| Compound | Case | Functional | Remark | Zinc-67 isotropic hyperfine constant [MHz] | Smallest-magnitude principal value of the ⁶⁷Zn hyperfine tensor [MHz] | ⁶⁷Zn HFC tensor principal value of intermediate magnitude [MHz] | Largest-magnitude ⁶⁷Zn A-tensor principal component [MHz] |
|---|---|---|---|---|---|---|---|
| amorphous InGaZnO4 with a low mass density of 5.24 g cm⁻³ | Zn atom (neighbours O at 1.83, 1.91 and 2.08 Å; nearest metal Ga at 2.68 Å; 2.15 Å from the defect) at an O vacancy (charge +1; the missing O was bonded to 2 Ga and 2 Zn; nearest metals Ga at 1.7 Å, Zn at 2.1 Å, Zn at 2.3 Å, Ga at 2.6 Å and Zn at 3.5 Å) | HSE06 on r2SCAN geometries | not checked against measurements; a learned potential made the glass; the structure isn't a minimum in HSE06; the isotropic part lacks core polarization; this form is never the stable one in HSE06 | 37.9 | 31.8 | 35.0 | 46.8 |